Computed values

Formula; Space group; System; Functional; Density of states within about 0.4 eV of the Fermi level [states/eV per atom]
Cu1 Pd2 Y3; P-3m1, No. 164; substitutional Ag impurity at the Pd site (Ag_Pd) (site 3 of 3), 1/12 substitution; SG4; 0.689